Calculated properties

[DD-r2SCANH with spin-orbit coupling] SrAl4O7 (C2/c, monoclinic): DD-r2SCANH minimum direct gap minus fundamental gap = 0.00 eV
[DD-r2SCANH with spin-orbit coupling] Ba2Mg3F10 (C2/m, monoclinic): DD-r2SCANH minimum direct gap minus fundamental gap = 0.00 eV
[DD-r2SCANH with spin-orbit coupling] Rb2Zn2O3 (P2_1/c, monoclinic): DD-r2SCANH minimum direct gap minus fundamental gap = 0.00 eV
[DD-r2SCANH with spin-orbit coupling] SnSiO4 (I-4): DD-r2SCANH minimum direct gap minus fundamental gap = 0.30 eV
[DD-r2SCANH with spin-orbit coupling] Zn3BeTe4 (P-43m, cubic): DD-r2SCANH minimum direct gap minus fundamental gap = 0.02 eV
[DD-r2SCANH with spin-orbit coupling] KAg2AsO4 (I-42m, tetragonal): DD-r2SCANH minimum direct gap minus fundamental gap = 0.95 eV
[DD-r2SCANH with spin-orbit coupling] BaCaZr2O6 (Imm2): DD-r2SCANH minimum direct gap minus fundamental gap = 0.04 eV
[DD-r2SCANH with spin-orbit coupling] Mg2HgF6 (P-31m): DD-r2SCANH minimum direct gap minus fundamental gap = 0.73 eV
[DD-r2SCANH with spin-orbit coupling] Pb2IClF2 (P4mm, tetragonal): DD-r2SCANH minimum direct gap minus fundamental gap = 0.24 eV
[DD-r2SCANH with spin-orbit coupling] ZnGeAsP (Cc, monoclinic): DD-r2SCANH minimum direct gap minus fundamental gap = 0.08 eV
[DD-r2SCANH with spin-orbit coupling] BiAl(BO3)2 (C2, monoclinic): DD-r2SCANH minimum direct gap minus fundamental gap = 0.23 eV
[DD-r2SCANH with spin-orbit coupling] InAsO3 (R3m): DD-r2SCANH minimum direct gap minus fundamental gap = 0.84 eV